Computed values

HSE06 predicts that tetragonal ScAg5As in P4/mmm, No. 123 ((001) plane strained biaxially by -1%) has an electronic DOS in a window of about ±0.2 eV centered on the Fermi energy of 0.370 states/eV per atom, a strain energy per atom of 1.091 meV atom⁻¹ and a mean in-plane stress (negative in compression) of -0.841 GPa.
MS-B86bl predicts that rhombohedral BaMgF2 in R-3m, No. 166 has an electronic DOS in a window of about ±0.2 eV centered on the Fermi energy of 0.107 states/eV per atom.
HSE12s gives orthorhombic HfTa2NiSi4 in Pmm2, No. 25 (under 3 GPa) an electronic DOS in a window of about ±0.2 eV centered on the Fermi energy of 0.265 states/eV per atom.
PBEsol gives rhombohedral Al2Mo5 in R-3m, No. 166 an electronic DOS in a window of about ±0.2 eV centered on the Fermi energy of 0.891 states/eV per atom.
PBEsol predicts that monoclinic ZrV2Te4 in C2/m, No. 12 has an electronic DOS in a window of about ±0.2 eV centered on the Fermi energy of 0.872 states/eV per atom and a max. atomic spin moment m_s of 1.615 Bohr magnetons.
HSE06 predicts that hexagonal CoReAs2 in P6_3/mmc, No. 194 has an electronic DOS in a window of about ±0.2 eV centered on the Fermi energy of 0.373 states/eV per atom, a Hill shear modulus of 67.24 GPa, an E_Hill of 181.6 GPa, an elastic stiffness constant C11 of 239.1 GPa, an elastic stiffness constant C12 of 177.1 GPa and an elastic stiffness constant C13 of 175.0 GPa.
BEEF-vdW gives orthorhombic Ta3Ga4 in Immm, No. 71 an electronic DOS in a window of about ±0.2 eV centered on the Fermi energy of 0.532 states/eV per atom.
HSE06 predicts that tetragonal TaV6 in I4/mmm, No. 139 (lattice parameters set to TaNb6 values) has an electronic DOS in a window of about ±0.2 eV centered on the Fermi energy of 1.415 states/eV per atom.
r2SCAN predicts that cubic NbCu7 in Fm-3m, No. 225 (lattice parameters set to CrCu7 values) has an electronic DOS in a window of about ±0.2 eV centered on the Fermi energy of 0.926 states/eV per atom.
rVV10 predicts that tetragonal NpOI in P4/nmm, No. 129 (remark: doubtful) has an electronic DOS in a window of about ±0.2 eV centered on the Fermi energy of 1.283 states/eV per atom, a spin polarization P close to the Fermi level of 100 % and a max. atomic spin moment m_s of 3.313 Bohr magnetons.
r2SCAN predicts that monoclinic Ru5Pt3 in C2/m, No. 12 has an electronic DOS in a window of about ±0.2 eV centered on the Fermi energy of 1.088 states/eV per atom.
MS-B86bl gives hexagonal Au2InBi2 in P6_3/mmc, No. 194 (under 6 GPa) an electronic DOS in a window of about ±0.2 eV centered on the Fermi energy of 0.310 states/eV per atom.
rSCAN gives tetragonal Sr2Pd4As3Pb in P-4m2, No. 115 ((110) in-plane biaxial strain of -2.25%, no out-of-plane cell relaxation) an electronic DOS in a window of about ±0.2 eV centered on the Fermi energy of 0.513 states/eV per atom.
LDA gives Heusler MnNi2Sb in Fm-3m, No. 225 (under uniaxial strain of +2% in the [001] direction) an electronic DOS in a window of about ±0.2 eV centered on the Fermi energy of 0.558 states/eV per atom, an avg. Fermi velocity v_F of 4.500 10⁵ m/s, a spin polarization P close to the Fermi level of -6.64 % and a max. atomic spin moment m_s of 3.330 Bohr magnetons.
HSE06 gives B2 NiTi in Pm-3m an electronic DOS in a window of about ±0.2 eV centered on the Fermi energy of 0.708 states/eV per atom and an avg. Fermi velocity v_F of 5.737 10⁵ m/s.
SCAN+rVV10 gives trigonal Lu2O in P-3m1, No. 164 an electronic DOS in a window of about ±0.2 eV centered on the Fermi energy of 0.931 states/eV per atom and an avg. Fermi velocity v_F of 3.181 10⁵ m/s.
vdW-DF2 gives orthorhombic FeCo4Pd2Pt3 in Pmm2, No. 25 an electronic DOS in a window of about ±0.2 eV centered on the Fermi energy of 1.054 states/eV per atom, a spin polarization P close to the Fermi level of -63.22 % and a max. atomic spin moment m_s of 2.815 Bohr magnetons.
PBEsol gives tetragonal Np2Rh2Sn in P4/mbm, No. 127 (under uniaxial strain of +1% in the [001] direction) an electronic DOS in a window of about ±0.2 eV centered on the Fermi energy of 2.717 states/eV per atom, a spin polarization P close to the Fermi level of 78.61 %, a max. atomic spin moment m_s of 3.329 Bohr magnetons, a strain energy per atom of 0.494 meV atom⁻¹ and an applied uniaxial stress (σ > 0 for tension) of 0.626 GPa.
HSE06 predicts that orthorhombic Hg2Sn2Se3Te in Amm2, No. 38 has an electronic DOS in a window of about ±0.2 eV centered on the Fermi energy of 0.308 states/eV per atom.
LDA predicts that triclinic Cu2HPTe4 in P1, No. 1 (remark: doubtful) has an electronic DOS in a window of about ±0.2 eV centered on the Fermi energy of 0.094 states/eV per atom.
MS-PBEl predicts that orthorhombic InMoN2 in Pmm2, No. 25 has an electronic DOS in a window of about ±0.2 eV centered on the Fermi energy of 0.462 states/eV per atom and an avg. Fermi velocity v_F of 4.055 10⁵ m/s.
r2SCAN predicts that tetragonal Nb5Ir4Pd in P4/mmm, No. 123 (under uniaxial strain of -1% in the [001] direction) has an electronic DOS in a window of about ±0.2 eV centered on the Fermi energy of 0.776 states/eV per atom, a strain energy per atom of 1.851 meV atom⁻¹ and an applied uniaxial stress (σ > 0 for tension) of -3.439 GPa.
LAK gives trigonal YSc2Te3 in P-3m1, No. 164 an electronic DOS in a window of about ±0.2 eV centered on the Fermi energy of 0.670 states/eV per atom.
optB88-vdW gives rhombohedral HfZrN2 in R-3m, No. 166 an electronic DOS in a window of about ±0.2 eV centered on the Fermi energy of 0.320 states/eV per atom and an avg. Fermi velocity v_F of 8.111 10⁵ m/s.
r2SCAN gives tetragonal URuSb2 in P4/nmm, No. 129 an electronic DOS in a window of about ±0.2 eV centered on the Fermi energy of 0.659 states/eV per atom, a spin polarization P close to the Fermi level of 34.79 % and a max. atomic spin moment m_s of 2.301 Bohr magnetons.
optB86b-vdW gives tetragonal Rh4Zn3Sb in I4/mmm, No. 139 an electronic DOS in a window of about ±0.2 eV centered on the Fermi energy of 0.220 states/eV per atom.
LDA predicts that monoclinic Ca2N2Br in C2/c, No. 15 ((010) in-plane biaxial strain of +1%, no out-of-plane cell relaxation) (remark: doubtful: the average over energy may be far from the value at the Fermi level itself, and can even change the other way) has an electronic DOS in a window of about ±0.2 eV centered on the Fermi energy of 0.430 states/eV per atom.
HSE06 gives tetragonal FeCo8 in I4/mmm, No. 139 (under uniaxial strain of -1% in the [110] direction) an electronic DOS in a window of about ±0.2 eV centered on the Fermi energy of 0.272 states/eV per atom, a spin polarization P close to the Fermi level of -30.41 % and a max. atomic spin moment m_s of 3.261 Bohr magnetons.
HSE12s predicts that monoclinic Co3IrGe4 in C2/m, No. 12 has an electronic DOS in a window of about ±0.2 eV centered on the Fermi energy of 0.253 states/eV per atom.
LDA (VWN) gives ScRhNiSn in I-4m2 (on the lattice of ScRhPtSn) (remark: doubtful: the average over energy may be far from the value at the Fermi level itself, and can even change the other way) an electronic DOS in a window of about ±0.2 eV centered on the Fermi energy of 0.764 states/eV per atom.
PBEsol gives monoclinic ScTaCoSi2 in C2/m, No. 12 an electronic DOS in a window of about ±0.2 eV centered on the Fermi energy of 0.678 states/eV per atom.
WC gives hexagonal Nb4InGaC2 in P-6m2, No. 187 an electronic DOS in a window of about ±0.2 eV centered on the Fermi energy of 0.451 states/eV per atom.